Formula, Symmetry, Method, Result
Cs2UCl6, P-3m1, HSE06, ion-clamped dielectric constant 2.77; refractive index n 1.66; linear birefringence 0.028; electronic zero-frequency reflectivity R(0) 0.062; optical polarizability 26.6 Å³ per formula unit
Heusler YAu2In, Fm-3m, PBEsol + SOC, electron-phonon coupling strength 0.81; Σλ_ν/λ for the three lowest phonon branches (ν = 1–3) 67 %; superconducting transition temperature 2.0 K; anisotropic superconducting transition temperature 2.2 K; McMillan Tc 2.3 K; superconducting transition temperature from the Allen–Dynes formula 2.4 K